DFT results

1. Cu2As (P4/nmm), (1 0 0) facet, 3.7 Å thick film: PBE average DOS within approximately ±0.2 eV of the Fermi level 0.780 states/eV per atom
2. Ti3CN2 (Immm), (0 0 1) facet, 4.5 Å thick film: PBE average DOS within approximately ±0.2 eV of the Fermi level 0.330 states/eV per atom
3. Ti2NbHf2C5 (Imm2), (0 1 0) facet, 8.9 Å thick film: PBEsol (remark: doubtful) average DOS within approximately ±0.2 eV of the Fermi level 0.274 states/eV per atom
4. SbGaSe2Te (Cm): PBE+D3(BJ) (remark: doubtful) average DOS within approximately ±0.2 eV of the Fermi level 0.184 states/eV per atom
5. hexagonal ReB2 (P63/mmc), (10-10) surface, 10.0 Å film: PBEsol average DOS within approximately ±0.2 eV of the Fermi level 0.283 states/eV per atom
6. Hg2Ca3, (100)-oriented film, roughly 8 Å in thickness, outermost Hg sites occupied by Tl: PBE average DOS within approximately ±0.2 eV of the Fermi level 0.987 states/eV per atom
7. L12 ZnPt3 (Pm-3m): optB88-vdW average DOS within approximately ±0.2 eV of the Fermi level 0.821 states/eV per atom, average Fermi velocity 4.649 10⁵ m/s
8. AuSe (C2/m), (010) surface, 7.5 Å film: LDA average DOS within approximately ±0.2 eV of the Fermi level 0.313 states/eV per atom
9. NiCoFe (Imm2), (0 1 0) facet, 3.5 Å thick film: PBEsol average DOS within approximately ±0.2 eV of the Fermi level 1.508 states/eV per atom, spin polarization near E_F -79.59 %, highest spin moment of any atom 2.784 μ_B
10. NiPdGe2 (Pmn21), (1 0 0) facet, 3.6 Å thick film: PBE average DOS within approximately ±0.2 eV of the Fermi level 0.550 states/eV per atom
11. CoFe2Mn (Imm2), (0 1 0) facet, 4.0 Å thick film: r²SCAN (remark: doubtful) average DOS within approximately ±0.2 eV of the Fermi level 0.894 states/eV per atom, spin polarization near E_F -70.75 %
12. SnTaSe4 (C2/m), ultrathin sheet, number of layers: 1: r2SCAN+rVV10 average DOS within approximately ±0.2 eV of the Fermi level 0.251 states/eV per atom